{"compound": "rutile stannic oxide", "system": "tin-site bismuth, net spin 0 μB at charge +1 and 1 μB at charge 0", "method": "HSE06 + one-dimensional multiphonon theory", "remark": "from an extrapolated curve; near or past the s-wave limit, so it only shows fast capture; such values missed their lab check badly, and real capture can be far faster", "direct multiphonon electron capture cross-section at 300 K, charge state +1 [cm²]": 6.1e-13, "direct multiphonon electron capture cross-section at 150 K, charge state +1 [cm²]": 1.1e-12, "direct multiphonon electron capture cross-section at 450 K, charge state +1 [cm²]": 4.5e-13, "direct multiphonon electron capture coefficient at 300 K for the defect in charge state +1 [cm³/s]": 1.5e-05, "activation energy of the electron capture cross-section near 300 K, charge state +1 [eV]": -0.02}
{"compound": "4H-carborundum", "space_group": "P63mc, no. 186", "system": "carbon vacancy next to carbon-site oxygen, on the hexagonal site of C and the quasi-cubic site of C, net spin 0 μB at charge 0 and 1 μB at charge -1, in a metastable form at charge 0", "method": "HISS + one-dimensional multiphonon theory with HSE06 coupling", "remark": "such values missed their lab check badly, and real capture can be far faster", "direct multiphonon electron capture cross-section at 300 K, charge state 0 [cm²]": 2.1e-15}
{"compound": "monoclinic ZrO2", "space_group": "P21/c", "system": "interstitial O, net spin 0 μB at charge 0 and 1 μB at charge -1", "method": "HSE06 + one-dimensional multiphonon theory", "remark": "a lower electronic state was found; one charge is never the lowest (negative U); one vibration describes it poorly; from an extrapolated curve; such values missed their lab check badly, and real capture can be far faster", "direct multiphonon electron capture cross-section at 300 K, charge state 0 [cm²]": 5.1e-17, "direct multiphonon electron capture cross-section at 150 K, charge state 0 [cm²]": 3.2e-18, "direct multiphonon electron capture cross-section at 450 K, charge state 0 [cm²]": 2.2e-16, "direct multiphonon electron capture coefficient at 300 K for the defect in charge state 0 [cm³/s]": 3.4e-10, "activation energy of the electron capture cross-section near 300 K, charge state 0 [eV]": 0.10}
{"compound": "monoclinic HfO2", "space_group": "P21/c", "system": "S on O's site next to interstitial H, on the O site with 3 Hf neighbours at a mean 2.08 Å, net spin 1 μB at charge 0 and 0 μB at charge -1", "method": "HSE06 + one-dimensional multiphonon theory", "remark": "one charge is never the lowest (negative U); the host also self-traps holes; from an extrapolated curve; other routes probably dominate; such values missed their lab check badly, and real capture can be far faster", "hole capture cross section by direct multiphonon emission at 300 K for the defect in charge state -1 [cm²]": 2.8e-20, "hole capture cross section by direct multiphonon emission at 150 K for the defect in charge state -1 [cm²]": 7.9e-21, "hole capture cross section by direct multiphonon emission at 450 K for the defect in charge state -1 [cm²]": 1.1e-19, "direct multiphonon hole capture coefficient at 300 K for the defect in charge state -1 [cm³/s]": 1.9e-13, "Ea(σp) near 300 K, q = -1 before capture [eV]": 0.08}